| crystal | symmetry | functional | formation enthalpy [eV per atom] |
|---|---|---|---|
| perovskite TbScO₃ | - | r²SCAN | -3.87 |
| HfNb₃GaC₃ | P3m1 | r²SCAN | -0.72 |
| chalcopyrite CuGaS₂ | - | r2SCANh | -0.76 |
| LuRh₂B₂ | I4/mmm | GGA-PBEsol | -0.71 |
| LuSiB₃O₈ | Pna2₁ | r²SCAN | -2.96 |
| KOCN | R3m | r²SCAN | -1.07 |
| Sr₂PbB₆S₁₂ | Cc | r²SCAN | -0.91 |
| LaIrSi₃ | I4mm | r²SCAN | -0.89 |
| LiNbTe₂ | P-3m1 | r²SCAN | -0.67 |
| CsCu₆P₂ | P4/mmm | GGA-PBE | -0.15 |
| Zn6SiO8 | I-42m | HSE06 | -1.80 |
| Cs₂KBiCl₆ | R-3 | r2SCAN+rVV10 | -1.95 |